LuNb0.35Ta0.65O4 in C2/c, configurationally random alloy by HSE06 -> gaps to the conduction edge at other points (near k = (0.01, 0.2, 0.35)) 5.42 eV, gaps to the conduction edge at other points (zone-boundary point k = (0, 1, 0)) 5.47 eV, gaps to the conduction edge at other points (near k = (0.2, 1, −0.14)) 5.50 eV, gaps to the conduction edge at other points (near k = (0.59, 0, −0.61)) 5.53 eV
Cu2MgSiSe2.5S1.5 in Pmn21, random alloy by HSE06 -> gaps to the conduction edge at other points (near k = (0, 0, 0.39)) 2.72 eV
GeSnS (10.7% Ge) in Pnma, configurationally random alloy by HSE06 -> gaps to the conduction edge at other points (Γ) 1.52 eV, gaps to the conduction edge at other points (near k = (0, 0.38, 0.22)) 1.56 eV, gaps to the conduction edge at other points (near k = (0, 0.48, 0.09)) 1.64 eV
ZnGe(As0.25P0.75)2 in I-42d, configurationally random alloy by HSE06 -> gaps to the conduction edge at other points (zone-boundary point k = (0.5, 0.5, 0)) 1.83 eV
HfSSe in P-3m1, random alloy by HSE06 -> gaps to the conduction edge at other points (M) 1.62 eV, gaps to the conduction edge at other points (near k = (0, 0.29, 0.26)) 1.84 eV
GeSnSe (10.4% Ge) in Pnma, configurationally random alloy by HSE06 -> gaps to the conduction edge at other points (Γ) 1.27 eV, gaps to the conduction edge at other points (near k = (0, 0.43, 0.1)) 1.33 eV, gaps to the conduction edge at other points (near k = (0, 0.31, 0.23)) 1.36 eV, gaps to the conduction edge at other points (near k = (0, 0, 0.16)) 1.39 eV
Pd(S0.75Se0.25)2 in Pbca, configurationally random alloy by HSE06 -> gaps to the conduction edge at other points (near k = (0.29, 0.36, 0)) 1.04 eV
LaLu0.25Sc0.75O3 in Pnma, random alloy by HSE06 -> gaps to the conduction edge at other points (near k = (0.05, 0.04, 0.25)) 5.95 eV, gaps to the conduction edge at other points (zone-boundary point k = (0.5, 0, 0.5)) 6.25 eV